Relaxed structures from a DFT study of Cd on Ga's site at the Ga core of the 30° Shockley partial in GaSb (F-43m)

They can include metastable forms and reference structures, such as a clean host or a free molecule. Learned potentials proposed many of the starting structures, and made any amorphous part.

The defect in the perfect supercell (CdGa287Sb288, charge +1), relaxed in r2SCAN:
576
Lattice="22.5373 -21.2484 0 22.5373 21.2484 0 0 0 17.3492" pbc="T T T"
Sb 22.537 -18.594 0
Ga 25.04 -17.711 0.001
Sb 25.038 -15.054 0.001
Sb 17.529 -15.047 0.001
Ga 20.033 -14.166 0.001
Ga 27.541 -14.171 0.002
Sb 12.52 -11.509 -0.001
Sb 20.032 -11.508 0.001
Sb 27.54 -11.514 0.002
Ga 15.023 -10.626 0.001
Ga 22.536 -10.626 0.001
Ga 30.042 -10.629 0
Sb 15.024 -7.968 -0.001
Sb 22.533 -7.969 0
Sb 30.018 -7.971 0.017
Ga 10.016 -7.085 0
Ga 17.527 -7.084 0
Ga 25.037 -7.087 0.002
Sb 10.017 -4.426 -0.001
Sb 17.529 -4.426 -0.001
Sb 25.043 -4.429 0
Ga 5.007 -3.544 0
Ga 12.52 -3.542 0
Ga 20.034 -3.544 0
Ga 27.549 -3.549 0
Sb 5.008 -0.887 -0.001
Sb 12.521 -0.884 -0.001
Sb 20.035 -0.887 -0.001
Sb 27.548 -0.89 -0.001
Sb 35.051 -0.859 0.013
Sb 42.572 -0.887 -0.002
Ga 7.511 -0.002 0.001
Ga 15.024 0.001 0
Ga 22.539 -0.003 0
Ga 30.053 -0.007 0
Ga 37.562 0.002 0
Sb 7.513 2.655 0
Sb 15.025 2.659 -0.001
Sb 22.538 2.655 -0.001
Sb 30.05 2.652 -0.001
Sb 37.564 2.662 0.001
Ga 10.016 3.541 0.001
Ga 17.529 3.542 -0.001
Ga 25.042 3.538 0
Ga 32.552 3.541 0
Ga 40.067 3.543 0.001
Sb 10.018 6.198 -0.001
Sb 17.529 6.199 -0.001
Sb 25.041 6.196 -0.001
Sb 32.553 6.199 -0.001
Ga 12.52 7.095 0
Ga 20.031 7.085 0.001
Ga 27.545 7.08 0
Ga 35.057 7.08 0.001
Sb 27.546 9.737 -0.001
Ga 15.042 10.621 0.032
Ga 22.535 10.624 0.001
Ga 30.048 10.622 0
Sb 30.051 13.28 -0.001
Ga 17.539 14.146 0.032
Ga 25.041 14.163 -0.001
Sb 25.041 16.82 -0.002
Ga 20.022 17.7 -0.001
Ga 22.536 21.244 0.001
Sb 15.073 13.252 0.071
Ga 21.284 -17.71 2.169
Sb 21.283 -15.052 2.169
Sb 28.798 -15.051 2.169
Ga 16.276 -14.166 2.17
Ga 23.787 -14.169 2.171
Sb 16.276 -11.508 2.169
Sb 23.785 -11.512 2.171
Sb 31.304 -11.508 2.167
Ga 11.267 -10.626 2.169
Ga 18.779 -10.625 2.17
Ga 26.288 -10.629 2.171
Sb 11.269 -7.968 2.167
Sb 18.779 -7.967 2.169
Sb 26.276 -7.971 2.176
Sb 33.814 -7.963 2.156
Ga 13.771 -7.084 2.168
Ga 21.282 -7.086 2.17
Ga 28.774 -7.089 2.18
Ga 36.335 -7.106 2.183
Sb 6.261 -4.427 2.167
Sb 13.773 -4.426 2.168
Sb 21.286 -4.428 2.168
Sb 28.8 -4.43 2.17
Sb 36.31 -4.437 2.157
Ga 31.309 -3.553 2.16
Ga 38.811 -3.551 2.162
Ga 8.763 -3.543 2.169
Ga 16.276 -3.542 2.168
Ga 23.791 -3.545 2.169
Sb 1.254 -0.886 2.168
Sb 8.765 -0.886 2.168
Sb 16.277 -0.884 2.167
Sb 23.791 -0.888 2.168
Sb 31.304 -0.89 2.169
Sb 38.814 -0.889 2.166
Ga 3.757 -0.002 2.169
Ga 11.268 -0.002 2.169
Ga 18.782 -0.002 2.168
Ga 26.295 -0.005 2.168
Ga 33.8 0.013 2.178
Ga 41.316 -0.005 2.167
Sb 3.757 2.655 2.169
Sb 11.269 2.656 2.169
Sb 18.782 2.655 2.167
Sb 26.294 2.653 2.167
Sb 33.803 2.669 2.173
Sb 41.318 2.654 2.168
Ga 6.26 3.54 2.169
Ga 13.771 3.542 2.169
Ga 21.285 3.54 2.169
Ga 28.798 3.537 2.169
Ga 36.31 3.541 2.171
Sb 13.774 6.199 2.167
Sb 21.286 6.197 2.167
Sb 28.798 6.195 2.168
Sb 36.31 6.2 2.169
Ga 8.765 7.084 2.168
Ga 16.285 7.063 2.181
Ga 23.789 7.081 2.169
Ga 31.3 7.081 2.169
Sb 16.289 9.712 2.183
Sb 23.79 9.738 2.167
Sb 31.301 9.739 2.167
Ga 11.272 10.627 2.164
Ga 18.783 10.621 2.173
Ga 26.293 10.622 2.169
Sb 18.816 13.28 2.183
Sb 26.296 13.279 2.166
Ga 21.308 14.163 2.181
Ga 28.798 14.164 2.168
Sb 21.288 16.821 2.166
Ga 23.789 17.705 2.168
Sb 22.537 -18.594 4.337
Ga 25.041 -17.709 4.338
Sb 17.528 -15.052 4.338
Sb 25.041 -15.052 4.338
Ga 20.031 -14.168 4.338
Ga 27.545 -14.167 4.338
Sb 12.519 -11.509 4.337
Sb 20.03 -11.51 4.338
Sb 27.546 -11.51 4.338
Ga 15.022 -10.626 4.338
Ga 22.534 -10.627 4.34
Ga 30.051 -10.626 4.337
Sb 15.022 -7.967 4.336
Sb 22.529 -7.97 4.341
Sb 30.05 -7.968 4.336
Ga 10.017 -7.084 4.336
Ga 17.525 -7.084 4.337
Ga 25.03 -7.086 4.344
Ga 32.56 -7.092 4.328
Sb 10.017 -4.427 4.337
Sb 17.529 -4.426 4.336
Sb 25.042 -4.429 4.338
Sb 32.558 -4.431 4.334
Sb 40.066 -4.429 4.333
Ga 35.064 -3.551 4.328
Ga 5.009 -3.543 4.338
Ga 12.52 -3.543 4.337
Ga 20.033 -3.545 4.337
Ga 27.547 -3.546 4.338
Sb 5.01 -0.886 4.337
Sb 12.521 -0.885 4.337
Sb 20.035 -0.888 4.335
Sb 27.546 -0.888 4.338
Sb 35.058 -0.888 4.335
Sb 42.571 -0.888 4.335
Ga -0.001 -0.003 4.337
Ga 7.513 -0.001 4.338
Ga 15.024 -0.001 4.337
Ga 22.538 -0.003 4.337
Ga 30.05 -0.007 4.337
Ga 37.562 -0.006 4.335
Sb 7.514 2.656 4.337
Sb 15.026 2.656 4.337
Sb 22.539 2.654 4.335
Sb 30.049 2.652 4.337
Sb 37.562 2.654 4.337
Ga 10.017 3.542 4.338
Ga 17.533 3.529 4.342
Ga 25.042 3.538 4.337
Ga 32.55 3.544 4.342
Ga 40.065 3.538 4.337
Sb 10.018 6.2 4.337
Sb 17.537 6.183 4.345
Sb 25.042 6.195 4.335
Sb 32.551 6.201 4.339
Ga 12.522 7.085 4.337
Ga 20.036 7.079 4.34
Ga 27.545 7.079 4.337
Ga 35.056 7.081 4.339
Sb 12.523 9.742 4.335
Sb 20.039 9.736 4.338
Sb 27.547 9.736 4.335
Ga 15.03 10.62 4.339
Ga 22.541 10.621 4.34
Ga 30.049 10.623 4.337
Sb 22.557 13.278 4.344
Sb 30.053 13.28 4.334
Ga 17.534 14.159 4.337
Ga 25.055 14.164 4.342
Sb 25.044 16.821 4.336
Ga 20.032 17.701 4.336
Sb 15.029 13.278 4.355
Ga 21.284 -17.71 6.506
Sb 21.285 -15.052 6.506
Sb 28.799 -15.05 6.506
Ga 16.274 -14.168 6.506
Ga 23.788 -14.168 6.507
Sb 16.274 -11.51 6.506
Sb 23.788 -11.511 6.506
Sb 31.304 -11.507 6.506
Ga 11.267 -10.625 6.506
Ga 18.777 -10.626 6.507
Ga 26.293 -10.627 6.507
Sb 11.268 -7.967 6.505
Sb 18.774 -7.968 6.506
Sb 26.293 -7.969 6.506
Sb 33.806 -7.966 6.506
Ga 13.771 -7.084 6.506
Ga 21.275 -7.085 6.507
Ga 28.8 -7.089 6.507
Ga 36.313 -7.088 6.506
Sb 6.263 -4.427 6.505
Sb 13.773 -4.426 6.505
Sb 21.284 -4.428 6.506
Sb 28.8 -4.43 6.506
Sb 36.309 -4.428 6.504
Ga 31.307 -3.551 6.506
Ga 8.765 -3.542 6.506
Ga 16.276 -3.543 6.506
Ga 23.789 -3.544 6.507
Ga 38.814 -3.55 6.505
Sb 1.253 -0.886 6.505
Sb 8.766 -0.885 6.506
Sb 16.277 -0.885 6.505
Sb 23.789 -0.887 6.505
Sb 31.304 -0.891 6.505
Sb 38.814 -0.889 6.505
Ga 3.756 -0.001 6.506
Ga 11.269 0 6.506
Ga 18.784 -0.01 6.507
Ga 26.293 -0.003 6.506
Ga 33.808 -0.007 6.505
Ga 41.317 -0.005 6.505
Sb 18.787 2.645 6.506
Sb 3.757 2.656 6.506
Sb 11.27 2.658 6.506
Sb 26.293 2.654 6.505
Sb 33.805 2.654 6.505
Sb 41.318 2.654 6.505
Ga 6.26 3.541 6.507
Ga 13.773 3.542 6.506
Ga 21.288 3.536 6.507
Ga 28.797 3.537 6.506
Ga 36.309 3.537 6.506
Sb 13.774 6.199 6.506
Sb 21.29 6.193 6.506
Sb 28.797 6.195 6.505
Sb 36.309 6.196 6.506
Ga 8.766 7.084 6.507
Ga 16.28 7.077 6.507
Ga 23.793 7.078 6.507
Ga 31.298 7.086 6.506
Sb 16.281 9.734 6.506
Sb 23.795 9.735 6.505
Sb 31.3 9.742 6.505
Ga 11.273 10.624 6.507
Ga 18.784 10.622 6.506
Ga 26.297 10.621 6.506
Sb 18.79 13.28 6.505
Sb 26.309 13.278 6.505
Ga 21.292 14.163 6.506
Ga 28.807 14.165 6.506
Sb 21.287 16.821 6.505
Ga 23.79 17.704 6.506
Sb 22.537 -18.593 8.674
Ga 25.041 -17.709 8.675
Sb 17.528 -15.052 8.674
Sb 25.042 -15.052 8.675
Ga 20.031 -14.168 8.674
Ga 27.545 -14.167 8.676
Sb 12.52 -11.508 8.674
Sb 20.03 -11.51 8.674
Sb 27.546 -11.51 8.675
Ga 15.023 -10.625 8.675
Ga 22.534 -10.627 8.674
Ga 30.051 -10.626 8.678
Sb 15.022 -7.967 8.675
Sb 22.529 -7.969 8.671
Sb 30.05 -7.968 8.676
Ga 10.018 -7.084 8.676
Ga 17.525 -7.084 8.676
Ga 25.03 -7.086 8.67
Ga 32.56 -7.091 8.685
Sb 10.017 -4.427 8.674
Sb 17.529 -4.426 8.675
Sb 25.042 -4.429 8.673
Sb 32.557 -4.431 8.677
Sb 40.066 -4.429 8.676
Ga 35.064 -3.55 8.683
Ga 5.009 -3.542 8.674
Ga 12.52 -3.543 8.675
Ga 20.033 -3.545 8.676
Ga 27.547 -3.546 8.675
Sb 5.01 -0.885 8.674
Sb 12.521 -0.885 8.674
Sb 20.035 -0.888 8.676
Sb 27.546 -0.888 8.673
Sb 35.058 -0.888 8.674
Sb 42.571 -0.887 8.674
Ga -0.001 -0.003 8.675
Ga 7.513 0 8.675
Ga 15.024 -0.001 8.675
Ga 22.538 -0.003 8.676
Ga 30.05 -0.007 8.675
Ga 37.562 -0.006 8.676
Sb 7.514 2.657 8.675
Sb 15.026 2.657 8.675
Sb 22.539 2.654 8.675
Sb 30.049 2.653 8.673
Sb 37.562 2.654 8.673
Ga 10.017 3.543 8.675
Ga 17.532 3.53 8.672
Ga 25.042 3.538 8.676
Ga 32.55 3.545 8.669
Ga 40.065 3.538 8.674
Sb 10.018 6.2 8.676
Sb 17.537 6.185 8.668
Sb 25.043 6.195 8.675
Sb 32.551 6.202 8.672
Ga 12.522 7.085 8.676
Ga 20.036 7.079 8.674
Ga 27.546 7.079 8.676
Ga 35.056 7.082 8.674
Sb 12.523 9.743 8.678
Sb 20.039 9.736 8.672
Sb 27.547 9.737 8.675
Ga 15.03 10.62 8.676
Ga 22.541 10.621 8.673
Ga 30.049 10.623 8.676
Sb 15.029 13.279 8.655
Sb 22.557 13.278 8.665
Sb 30.053 13.28 8.676
Ga 17.534 14.159 8.674
Ga 25.055 14.164 8.67
Sb 25.044 16.821 8.673
Ga 20.032 17.702 8.675
Ga 21.284 -17.709 10.843
Sb 21.284 -15.052 10.842
Sb 28.799 -15.051 10.844
Ga 16.276 -14.166 10.842
Ga 23.787 -14.169 10.843
Sb 16.276 -11.508 10.842
Sb 23.785 -11.512 10.842
Sb 31.304 -11.507 10.846
Ga 11.267 -10.626 10.844
Ga 18.78 -10.625 10.843
Ga 26.289 -10.628 10.843
Sb 11.269 -7.968 10.844
Sb 18.779 -7.967 10.843
Sb 26.276 -7.971 10.836
Ga 13.771 -7.084 10.844
Ga 21.283 -7.085 10.844
Ga 28.774 -7.088 10.834
Ga 36.335 -7.104 10.829
Sb 6.261 -4.427 10.843
Sb 13.773 -4.426 10.843
Sb 21.286 -4.428 10.843
Sb 28.8 -4.43 10.842
Ga 38.811 -3.551 10.849
Ga 8.764 -3.543 10.844
Ga 16.276 -3.542 10.844
Ga 23.791 -3.545 10.844
Sb 1.255 -0.885 10.842
Sb 8.765 -0.886 10.843
Sb 16.277 -0.884 10.843
Sb 23.791 -0.888 10.843
Sb 31.303 -0.89 10.842
Sb 38.814 -0.889 10.844
Ga 3.757 -0.001 10.843
Ga 11.268 -0.001 10.843
Ga 18.782 -0.002 10.845
Ga 26.296 -0.005 10.845
Ga 33.8 0.015 10.833
Ga 41.317 -0.004 10.844
Sb 3.757 2.656 10.843
Sb 11.269 2.656 10.843
Sb 18.782 2.655 10.844
Sb 26.295 2.653 10.844
Sb 33.802 2.671 10.836
Sb 41.318 2.655 10.842
Ga 6.26 3.541 10.844
Ga 13.772 3.542 10.844
Ga 21.286 3.54 10.844
Ga 28.798 3.537 10.844
Ga 36.31 3.542 10.841
Sb 13.774 6.2 10.845
Sb 21.286 6.197 10.844
Sb 28.798 6.195 10.843
Sb 36.31 6.201 10.842
Ga 8.765 7.084 10.846
Ga 16.284 7.065 10.834
Ga 23.789 7.081 10.844
Ga 31.3 7.081 10.844
Sb 16.288 9.715 10.831
Sb 23.791 9.738 10.844
Sb 31.302 9.739 10.843
Ga 18.783 10.622 10.84
Ga 26.293 10.622 10.844
Sb 18.816 13.281 10.826
Sb 26.296 13.279 10.843
Ga 21.308 14.164 10.831
Ga 28.798 14.164 10.844
Sb 21.288 16.822 10.843
Ga 23.79 17.706 10.843
Sb 33.813 -7.963 10.855
Sb 36.309 -4.435 10.851
Ga 31.309 -3.552 10.852
Ga 11.272 10.628 10.85
Sb 15.074 13.254 12.938
Sb 22.537 -18.593 13.011
Ga 25.04 -17.71 13.012
Sb 25.039 -15.053 13.011
Sb 17.529 -15.047 13.01
Ga 20.033 -14.166 13.012
Ga 27.541 -14.17 13.012
Sb 12.52 -11.509 13.012
Sb 20.032 -11.508 13.011
Sb 27.54 -11.514 13.011
Ga 15.023 -10.626 13.012
Ga 22.536 -10.626 13.013
Ga 30.043 -10.629 13.014
Sb 15.024 -7.967 13.012
Sb 22.533 -7.969 13.012
Sb 30.018 -7.97 12.995
Ga 10.016 -7.084 13.013
Ga 17.527 -7.084 13.012
Ga 25.037 -7.086 13.013
Ga 32.519 -7.106 13.021
Sb 10.017 -4.426 13.012
Sb 17.529 -4.426 13.011
Sb 25.043 -4.429 13.011
Sb 32.565 -4.437 13.014
Sb 40.061 -4.433 13.017
Ga 5.007 -3.544 13.012
Ga 12.52 -3.542 13.012
Ga 20.034 -3.544 13.013
Ga 27.549 -3.548 13.013
Ga 35.062 -3.511 13.017
Sb 5.009 -0.887 13.011
Sb 12.521 -0.884 13.012
Sb 20.035 -0.886 13.012
Sb 27.549 -0.89 13.012
Sb 35.051 -0.857 12.995
Sb 42.572 -0.887 13.011
Ga -0.001 -0.003 13.011
Ga 7.512 -0.002 13.012
Ga 15.024 0.001 13.013
Ga 22.539 -0.002 13.013
Ga 30.053 -0.007 13.013
Ga 37.562 0.003 13.012
Sb 7.513 2.655 13.012
Sb 15.025 2.659 13.012
Sb 22.538 2.655 13.012
Sb 30.05 2.652 13.012
Sb 37.564 2.662 13.009
Ga 10.016 3.542 13.012
Ga 17.529 3.542 13.014
Ga 25.042 3.539 13.013
Ga 32.552 3.541 13.012
Ga 40.067 3.543 13.011
Sb 10.018 6.199 13.013
Sb 17.529 6.199 13.013
Sb 25.042 6.196 13.012
Sb 32.553 6.2 13.012
Ga 12.52 7.095 13.014
Ga 20.031 7.085 13.012
Ga 27.545 7.08 13.013
Ga 35.057 7.081 13.012
Sb 20.032 9.742 13.013
Sb 27.546 9.737 13.012
Sb 12.525 9.752 13.02
Ga 15.04 10.623 12.986
Ga 22.535 10.624 13.012
Ga 30.048 10.623 13.012
Sb 22.539 13.282 13.012
Sb 30.051 13.28 13.012
Ga 17.54 14.147 12.98
Ga 25.041 14.163 13.013
Sb 25.041 16.821 13.011
Ga 20.023 17.7 13.011
Ga 21.292 -17.701 15.181
Sb 28.784 -15.066 15.181
Sb 21.288 -15.045 15.18
Ga 16.276 -14.167 15.181
Ga 23.791 -14.165 15.181
Sb 16.276 -11.508 15.18
Sb 23.788 -11.509 15.181
Sb 31.28 -11.539 15.181
Ga 11.267 -10.626 15.181
Ga 18.78 -10.626 15.181
Ga 26.292 -10.627 15.182
Ga 33.766 -10.629 15.182
Sb 11.269 -7.968 15.18
Sb 18.779 -7.968 15.18
Sb 26.288 -7.969 15.181
Sb 33.716 -7.999 15.179
Ga 13.772 -7.084 15.181
Ga 21.282 -7.085 15.181
Ga 28.793 -7.091 15.182
Cd 36.306 -7.079 15.181
Sb 6.261 -4.427 15.18
Sb 13.773 -4.426 15.18
Sb 21.286 -4.428 15.18
Sb 28.802 -4.431 15.18
Sb 36.314 -4.321 15.178
Ga 31.311 -3.553 15.181
Ga 8.763 -3.543 15.181
Ga 16.277 -3.542 15.181
Ga 23.791 -3.545 15.181
Ga 38.808 -3.508 15.18
Sb 1.25 -0.89 15.18
Sb 8.765 -0.885 15.18
Sb 16.278 -0.884 15.18
Sb 23.791 -0.887 15.18
Sb 31.305 -0.891 15.18
Sb 38.835 -0.854 15.179
Ga 3.752 -0.007 15.181
Ga 11.268 0 15.181
Ga 18.782 -0.002 15.181
Ga 26.296 -0.005 15.181
Ga 33.807 0 15.18
Ga 41.331 0.018 15.18
Sb 3.751 2.648 15.18
Sb 11.269 2.659 15.181
Sb 18.782 2.655 15.18
Sb 26.295 2.653 15.18
Sb 33.805 2.66 15.18
Sb 41.327 2.673 15.18
Ga 6.252 3.529 15.181
Ga 13.772 3.546 15.181
Ga 21.286 3.541 15.181
Ga 28.798 3.537 15.181
Ga 36.31 3.539 15.181
Sb 13.773 6.204 15.181
Sb 21.284 6.198 15.18
Sb 28.798 6.195 15.18
Sb 36.31 6.199 15.18
Ga 8.746 7.061 15.182
Ga 16.275 7.095 15.182
Ga 23.788 7.082 15.181
Ga 31.3 7.082 15.181
Sb 23.789 9.739 15.18
Sb 31.301 9.739 15.18
Sb 16.27 9.751 15.181
Ga 18.773 10.63 15.181
Ga 26.292 10.622 15.181
Sb 18.771 13.287 15.179
Sb 26.296 13.279 15.179
Ga 21.274 14.16 15.18
Ga 28.798 14.164 15.181
Sb 21.282 16.819 15.179
Ga 23.784 17.701 15.18
Ga 32.519 -7.107 17.341
Sb 32.565 -4.439 17.345
Sb 40.061 -4.435 17.341
Ga 35.062 -3.515 17.344
Sb 20.032 9.742 17.347
Sb 12.525 9.751 17.341
Sb 22.539 13.281 17.346
